DFT results

With PBE, we obtain for Hf$_{2}$FePt$_{3}$ (#166) a mean density of states in a window of roughly ±0.2 eV centred on E$_{F}$ of 0.824 states/eV per atom, a degree of spin polarisation around E$_{F}$ of -54.39 % and a largest atomic spin magnetic moment of 2.444 μ_B.